Simulation summary

According to HISS, (V_O + H) near the interface of amorphous Al<sub>2</sub>O<sub>3</sub> with overlying orthorhombic Hf<sub>0.5</sub>Zr<sub>0.5</sub>O<sub>2</sub>(100) (0.0 Å into the amorphous Al2O3 from interface 1) (remark: one site in one model; a metastable level in HSE06; the passivant doesn't stay bonded at the defect; its depth differs with its charge; the same calculation in HSE06 missed its lab check) has an ε(+3/+2) above the valence band of orthorhombic-phase Hf<sub>0.5</sub>Zr<sub>0.5</sub>O<sub>2</sub> of 5.28 eV and an ε(+2/+1) above the valence band of orthorhombic-phase Hf<sub>0.5</sub>Zr<sub>0.5</sub>O<sub>2</sub> of 2.47 eV.